MgPd5 in Cmmm; HISS (remark: without LO-TO splitting); highest optical phonon frequency at Γ 251 1/cm
NaRhSe2 in P-3m1; MS2; effective mass of electrons 0.32 m_e
Cu2GeS2Te in Imm2, +1% uniaxial strain along [010]; r2SCAN (remark: without LO-TO splitting); highest optical phonon frequency at Γ 362 1/cm
monoclinic Cu₂CdSiSTe₂Se in Cm, +3.6% shear strain between [100] and [010]; PET-OMAD-S (machine-learned potential) (remark: without LO-TO splitting); highest optical phonon frequency at Γ 428 1/cm
cubic CoPtSi in F4̄3m, on the lattice of IrPtSi; r2SCAN+SOC; net magnetic moment μ 0.1 Bohr magnetons per atom
hexagonal CdSc₄C₂S in P6̄m2; HSE06; theoretical band gap 0.0 eV
tetragonal AgAu₅Ga₂ in I4/mmm; r2SCAN (remark: without LO-TO splitting); highest optical phonon frequency at Γ 166 1/cm
Ga3PAs2 in P3m1, +0.5% uniaxial strain along [0001]; PBEsol on HSE06 bands+SOC; 300 K electron mobility averaged over x, y and z 4887 cm² V⁻¹ s⁻¹; electron mobility μe in the loading direction at room temperature 4864 cm² V⁻¹ s⁻¹; average electron mobility perpendicular to the stress at room temperature 4898 cm² V⁻¹ s⁻¹; Tr(μh)/3 at room temperature 572.6 cm² V⁻¹ s⁻¹; longitudinal hole mobility μh (along the stress, T = 300 K) 189.6 cm² V⁻¹ s⁻¹; mean hole mobility transverse to the applied stress at room temperature 764.1 cm² V⁻¹ s⁻¹
monoclinic Sc₂InAlN₄ in P2/m; PET-OMat-S (machine-learned potential); lowest zone-centre optic mode frequency (negative when imaginary) 134.1 1/cm
cubic Pt in Fm3̄m; HSEsol; near-Fermi-level density of states (DOS, window half-width ≈ 0.4 eV) 1.268 states/eV per atom
monoclinic Ba₂Ga₄SeS₃Te₄ in Pm; PBEsol; theoretical band gap 1.2 eV
monoclinic TaMo in C2/m; r2SCAN; near-Fermi-level density of states (DOS, window half-width ≈ 0.2 eV) 0.622 states/eV per atom; direction-averaged ωp 6.256 eV; mean ρ0 × λ over crystal directions 8.729 10⁻¹⁶ Ω m²